DFT results

Crystal	System	Theory	Remark	⟨ICOHP⟩ of intact O–Hf back bonds, before modification, surface O sites taking up 1 added H [eV]	Mean ICOHP of remaining oxygen–hafnium back bonds after the modification at surface O attached to 1 added H [eV]
initially clean m-HfO2(-111) with an adsorbed HCl density of 10.7 × 10¹⁴ cm⁻²	1.31 nm² cell	r2SCAN+rVV10	a rebuilt layer, which a real surface needn't reach; from a provisional projection	-4.78	-4.17